Simulation summary

the aqueous half-reaction [Ni(NH3)2(H2O)4]³⁺ + e⁻ ⇌ [Ni(NH3)2(H2O)4]²⁺
functional: r²SCAN-D4/SMD//B3LYP-D4 with 12 explicit outer waters
remark: the method's mean absolute error on like measurements is 0.30 V
standard redox potential (vs. SHE): 1.64 V

Si(OEt)4 adsorbed on α-cristobalite SiO2(101) with 4.9 F per nm², molecular adsorption, coverage 0.61 nm⁻²
functional: r²SCAN+rVV10
net QTAIM charge of the adsorbate: 0.03 e
vacuum-level change caused by the adsorbate: -0.42 eV

α-SnO in P4/nmm, In on Sn's site next to a vacancy of O, charge +1, atom: Sn with 3 O at 2.14 to 2.17 Å, 2.3 Å from the defect
functional: PBEsol ΔSCF on r²SCAN geometries
remark: such values missed their lab check, which had only other elements; less sure, as charge may have moved towards the hole
ΔBE(Sn 3d) vs. defect-free bulk: 0.15 eV

monoclinic zirconia, Cl–Nb defect pair (Cl_O–Nb_Zr), charge +1, spin 1/2, on the O site with 3 Zr at a mean 2.09 Å, about C1 symmetry, nucleus: Nb with 6 O at 2.03 to 2.20 Å and 1 Cl at 2.37 Å, part of the defect and with the most spin
functional: r²SCAN on HSE06 geometries
remark: transition-metal guests' couplings missed their lab check; much of the isotropic part may be the PAW potential's error; the PAW potential put a test molecule's isotropic part far off; the orbital term is left out, and may be large; in a test radical the isotropic part was over 25% off the all-electron value
isotropic HFCC of niobium-93: -264 MHz

second transition state for H3PO4-assisted hydrolysis of the Si–N bond in the silicon nitride cluster model Si(OH)3-NHSi(NH2)3 in aqueous solution, 3 further explicit waters, etchant at 1 mol/L, associative path; at this point: H transfer
functional: B3LYP-D4/C-PCM
Si–N_LG distance (LG: leaving group): 1.749 angstrom
magnitude of the imaginary wavenumber: 369 cm-1

2×1-reconstructed, hydrogen-passivated silicon (001) surface under +1.5% epitaxial strain, neutral Sb atom on Si's site, in-plane supercell area of 2.44 nm²
functional: r²SCAN+rVV10
remark: a state is metallic, and so sensitive to the k-mesh
mean length of the Sb atom's bonds to the host (in the third atomic layer (between the dimer rows)): 2.61 Å
mean length of the Sb atom's bonds to the host (in the third atomic layer (under a dimer row)): 2.56 Å
mean length of the Sb atom's bonds to the host (in the fourth atomic layer (between the dimer rows)): 2.59 Å
mean length of the Sb atom's bonds to the host (in the fourth atomic layer (under a dimer row)): 2.54 Å
mean length of the Sb atom's bonds to the host (in the sixth atomic layer): 2.57 Å
mean length of the Sb atom's bonds to the host (in the ninth atomic layer): 2.57 Å

wurtzite aluminum nitride, C–Ti defect pair (C_N–Ti_Al), charge -1, spin 1/2, about Cs symmetry, nucleus: Ti with 1 C at 1.93 Å and 3 N at 2.02 to 2.10 Å, part of the defect and with the most spin
functional: PBEsol on HSE06 geometries
remark: transition-metal guests' couplings missed their lab check; the orbital term is left out, and may be large
axial component of the ⁴⁷Ti hyperfine tensor, (A∥ − a_iso)/2: 12.7 MHz

boron nitride in F-43m, #216, Ti incorporated on the B sublattice (Ti_B), S = 1 center with charge -1, pseudo-Td symmetry
functional: r²SCAN on HSE06 geometries
sum of B atomic spin populations: 0.31 electrons
sum of N atomic spin populations: 0.27 electrons
sum of Ti atomic spin populations: 1.43 electrons